Simulation summary

When K₃BAs₂ (space group C2/c, #15) is calculated with HSE06 with spin–orbit coupling, the intrinsic charge-carrier density (ni, 900 K) is 4e+14 cm^-3.
We ran DFT-r2SCAN on AcAuSbH (space group P3m1) and found that its EFG tensor eigenvalue Vzz for Au is -11.4 ×10²¹ V/m², its electric field gradient asymmetry η at the gold nucleus is 0.00, its Au quadrupolar coupling magnitude is 151 MHz and its highest pure quadrupole resonance frequency of gold is 75.5 MHz.
When AuPd₂F₈ (space group C2/m, #12) is calculated with DFT-r2SCAN, the EFG tensor eigenvalue Vzz for Au is -24.4 ×10²¹ V/m², the electric field gradient asymmetry η at the gold nucleus is 0.04, the Au quadrupolar coupling magnitude is 323 MHz and the highest pure quadrupole resonance frequency of gold is 162 MHz.
When ULa₃K₄Te₈ (space group R-3m, #166) is calculated with r2SCAN+rVV10 shifted to the HSE06 gap, the theoretical excess of the optical onset over the energy gap is 0.05 eV, the photon energy hν at the 10 per micron onset of direct absorption is 3.43 eV, the absorption coefficient at 589 nm from direct transitions is 2.3 per μm and the η_max of an ideal 0.5 μm thick solar cell (direct transitions only) is 27.0 %.
When Co₃Mo₃C (space group Fd-3m, #227) is calculated with DFT-r2SCAN, the vib. free energy (298 K) is 2 meV/atom.
We ran r2SCAN with HSE06 band edges on Nb_Hf in HfCa₆O₈ (space group Fm-3m, #225) and found that its charge-state transition level (+/0) referenced to the VBM is 4.56 eV, its charge-state transition level (+/0) under the CBM is 1.29 eV, its charge-state transition level (0/-) referenced to the VBM is 5.08 eV, its charge-state transition level (0/-) under the CBM is 0.76 eV, its charge-state transition level (-/2-) referenced to the VBM is 5.48 eV and its charge-state transition level (-/2-) under the CBM is 0.36 eV.
When Tc₂Lu₅O₁₂ (space group C2/m, #12) is calculated with DFT-r2SCAN, the Curie–Weiss θ is -181 K.
When AuLa₃SiS₇ (space group P6₃, #173) is calculated with DFT-r2SCAN, the EFG tensor eigenvalue Vzz for Au is 35.7 ×10²¹ V/m² and the electric field gradient asymmetry η at the gold nucleus is 0.00.